We ran HSE06-D3(BJ)//r2SCAN+rVV10 on the etch step (*Si)2(*SiCl)GeCl + Cl2(g) → (*Si)2GeCl2 + *SiCl2 (Cl2 breaking the Ge-Si dimer bond; Ge in place of the reacting Si atom) on Cl-terminated Si(100)-(2×1), one Cl per dimer atom (cell area 1.18 nm²) (remark: r2SCAN+rVV10 missed its lab check on barriers; a lower path may exist; its electronic state is in doubt) and found that its intrinsic barrier from the adsorbed state is 1.79 eV, its transition-state energy vs. reactants at infinite separation is 1.60 eV, its backward reaction barrier is 2.87 eV and its overall barrier (largest rise from any state to a later one) is 1.79 eV.

When Mo(111) slab with a NO adsorbate layer (A = 1.2 nm²) is calculated with RPBE//rev-vdW-DF2 (remark: the surface itself rearranges; at best metastable in rev-vdW-DF2), the mean adsorption energy per adsorbate at 11.6 per nm² (negative values mean binding) is -2.10 eV and the mean adsorption energy per adsorbate at 15.0 per nm² (negative values mean binding) is -1.87 eV.

When an O atom (bonded to 1 In and 3 Zn; 3.29 Å from the defect) at an O vacancy holding one H (charge -1; as H on metal; the missing O was bonded to 1 In, 1 Ga and 2 Zn; nearest metals Zn at 2.1 Å, In at 2.3 Å, Zn at 2.3 Å, Ga at 2.5 Å and Ga at 3.4 Å) in a-In–Ga–Zn–O with cation ratio In:Ga:Zn = 1:1:2 is calculated with HSE06 on r2SCAN geometries (remark: such values missed their lab check; a learned potential made the glass; metals trap two of the electrons, and in HSE06 such forms are almost never as stable as charge +1; includes a lasting rearrangement of the glass; the sign means little, as η is near 1), the ¹⁷O quadrupole coupling constant (C_Q) is -3.82 MHz.

When the reaction InCl3(CH3CN)2* + 3 H* (on O) → In vacancy holding 3 H + InCl3(CH3CN)2(g) at a top In atom (originally bonded to 5 O) on bare bixbyite In<sub>2</sub>O<sub>3</sub>(111) surface (cell area 1.78 nm²) is calculated with RPBE//r2SCAN+rVV10 (remark: not checked against measurements; a state may be metastable), the energy cost of releasing the etch product from the surface into the gas phase is 0.78 eV.

When acid hydrolysis of the Si–O bond in the SiO<sub>2</sub> cluster model Si(OH)F<sub>2</sub>-OSiH<sub>3</sub> by aqueous H<sub>3</sub>O⁺ (1 M etchant, 3 more waters treated explicitly, associative channel) is calculated with PBE0-D3(BJ)/SMD//B3LYP-D4 (remark: this method missed its lab check; in ωB97M-V/SMD it lies below a neighboring minimum, so is no barrier from that side; probably too high, as the hydronium must stay beside the bond), the G(TS3, H transfer) − G(isolated reactants) at 25 °C is 69.4 kJ/mol.

When monoclinic (P21/c) HfO<sub>2</sub>:Ce, 12.5% cation substitution, dopants in successive adjacent cation planes perpendicular to the polar phase's c direction (fully relaxed Hf<sub>28</sub>Ce<sub>4</sub>O<sub>64</sub> supercell) is calculated with HSE06 on r2SCAN+rVV10 geometries (remark: not checked against measurements), the total energy difference with respect to the polar Pca2_1 polymorph is -41.4 meV per formula unit.

We ran r²SCAN on a Si dangling bond (backed by three Si, a model of the Pb1 centre) near the interface of interface between SiO<sub>2</sub> and Si(001) in model 2 (1.1 Å into the Si from interface 2, total charge +1, reaction: Si-H + H in a bond of the channel → bare Si + H2) (remark: one path at one site in one model; only H's modes are counted; the same calculation in HSE06 missed its lab check) and found that its zero-point energy contribution to the forward reaction barrier for hydrogen (¹H) is -0.068 eV, its zero-point energy of the transition state minus that of the reactant state, with deuterium is -0.048 eV, its zero-point correction to the reverse barrier with hydrogen is -0.022 eV, its zero-point correction to the reverse barrier with deuterium is -0.016 eV, its reaction ZPE change, products minus reactants, with ¹H is -0.046 eV and its ZPE correction to the reaction energy (D) is -0.033 eV.

When interstitial H near the interface of nitrided SiO2 on 4H-SiC(11-20) (3.8 Å inside a-SiO<sub>2</sub> from interface 2, coordinated by 1 N (q = +1) or 1 Si (q = -1)) is calculated with HISS (remark: one site in one model; shallow levels aren't counted; its depth differs with its charge), the favoured charge state with the Fermi energy at the 4H-SiC VBM is 1 e and the q at E<sub>F</sub> = E<sub>CBM</sub> (4H-SiC) is -1 e.

When the gas-phase dissociative ionization e⁻ + BeMe2 → BeMe⁺ + CH3 + 2 e⁻ is calculated with ωB97M-V//ωB97X-D3(BJ) (remark: not checked against measurements), the 0 K thermochemical threshold energy is 11.77 eV.

When the ligand transfer F* + SiCl4 → Cl* + SiFCl3, which hands Cl to a top Al atom (originally bonded to 3 O and 3 F; already with 1 Cl in place of as many F) on fluorine-passivated α-Al<sub>2</sub>O<sub>3</sub>(0001) with 15.3 fluorine atoms per nm² (cell area 1.37 nm²) is calculated with transition-state theory on r2SCAN+rVV10 (remark: this method missed its lab check on barriers; a higher saddle may lie on the way; a surface atom is also pulled from its site), the log10 of the rate in s⁻¹ at which a free site reacts over the barrier with the gas at 1 Torr, 150 °C is -28.5, the log10 of the rate in s⁻¹ at which a free site reacts over the barrier with the gas at 1 Torr, 250 °C is -22.6, the log10 of the rate in s⁻¹ at which a free site reacts over the barrier with the gas at 1 Torr, 350 °C is -18.5, the log10 k<sub>ads</sub>→TS (s⁻¹) at 150 °C, adsorbed state as reactant is -20.8, the log10 k<sub>ads</sub>→TS (s⁻¹) at 250 °C, adsorbed state as reactant is -14.3 and the log10 k<sub>ads</sub>→TS (s⁻¹) at 350 °C, adsorbed state as reactant is -9.9.

We ran one-shot HSE06 on r2SCAN+rVV10 orbitals and geometries on a free-standing (111) film of 8 cation layers cut from monoclinic (P21/c) ZrO2 (in-plane lattice relaxed, with areas as cut, bare) (remark: not checked against measurements; the k-mesh can miss a band edge) and found that its E<sub>ea</sub> relative to the bulk conduction-band edge (mean of both sides) is 2.64 eV.

When a Zn atom (bonded to 4 O; to 5 O without the defect; 3.07 Å from the defect) at an O vacancy (charge +2; the missing O was bonded to 1 In and 3 Zn; nearest metals Zn at 1.9 Å, In at 2.1 Å, Zn at 2.2 Å, Zn at 3.1 Å and Zn at 3.2 Å) in amorphous In-Zn oxide (In:Zn = 1:1) is calculated with LAK on r2SCAN geometries (remark: such values missed their lab check; a learned potential made the glass), the nuclear quadrupole coupling constant C_Q of ⁶⁷Zn is -36.1 MHz.

When a surface O atom (bonded to 4 Ga; 3.3 Å below the surface's top heavy atom; one of 4 alike) of hydroxylated β-Ga2O3(010), with 5.8 terminal OH and 5.8 bridging OH per nm² is calculated with PBEsol ΔSCF on r2SCAN+rVV10 geometries (remark: its lab check passed, but had no case like this), the O 1s binding energy (referenced to the vacuum level, calibrated to one measured line) is 535.97 eV and the XPS chemical shift of O 1s from the substrate component is 0.20 eV.

When the reaction Hf(NMe2)4 → Hf(NMe2)3* + NMe2* (Hf(NMe2)4 = tetrakis(dimethylamido)hafnium) at a full inhibitor layer of acetylacetone (enol) (bound by Hacac → C5H7O2* + ½ H2; 2.7 per nm²) on bare Co(0001) surface (supercell area of 1.47 nm²) is calculated with rev-vdW-DF2//r2SCAN+rVV10 (remark: not checked against measurements; a structure isn't fully relaxed; from a constrained structure, not a true saddle), the E<sub>TS</sub> − E(separated reactants) is 3.11 eV and the transition-state energy relative to the adsorbed state is 3.72 eV.

We ran HSE06 on r2SCAN geometries on an O atom (bonded to 1 In, 1 Ga and 2 Zn; 3.05 Å from the defect) at an O vacancy (charge +2; the missing O was bonded to 2 Ga and 1 Zn; nearest metals Ga at 2.3 Å, Zn at 2.6 Å, Ga at 3.0 Å, Ga at 3.4 Å and Zn at 3.4 Å) in amorphous InGaZnO<sub>4</sub> (remark: such values missed their lab check; a learned potential made the glass) and found that its ¹⁷O quadrupole coupling constant (C_Q) is -1.39 MHz.

We ran rev-vdW-DF2 on Al(CH3CH(CH2)CH3)2(Me-amd) adsorbed on Al-terminated θ-CuAl2(001) (Me-amd: N,N'-dimethylacetamidinate) and found that its shortest interfacial N–Al bond, adsorbate N to surface Al is 1.96 Å, its shortest interfacial C–Al bond, adsorbate C to surface Al is 2.12 Å, its d<sub>max</sub>(Al-C) within the adsorbate is 2.52 Å, its longest C-C bond length in the adsorbate is 1.54 Å, its d(Al–N) in the adsorbate is 1.99 Å and its d<sub>max</sub>(C-N) within the adsorbate is 1.54 Å.